1. InGaZnO4 (amorphous, quench rate = 270 K/ps), nearest metal to an H on metal at an O vacancy holding one H (charge -1; with two electrons trapped on metals): HSE06 ΔSCF on r2SCAN geometries (remark: not checked against measurements; a learned potential made the glass; without the cell's charged background, about 0.2 eV higher per unit of positive charge; most sites may ionize in a larger cell; some sites aren't minima in HSE06; some sites include a lasting rearrangement of the glass; most sites are probably less stable than at charge +1) mean shift in Ga 2p core-electron binding energy (ΔCEBE) across 14 sites where the atom is gallium, measured from that element's average in the defect-free film -0.19 eV, Ga 2p XPS binding-energy shift from the element's average in the defect-free film (lowest of 14 sites occupied by Ga) -0.81 eV, Ga 2p core-level binding energy shift relative to the Ga average in the defect-free film (maximum over 14 sites where the atom is Ga) 0.12 eV, chemical shift of the Ga 2p binding energy with respect to its average in the defect-free film, averaged over the 4 Ga atoms bound to 4 O and 1 H -0.14 eV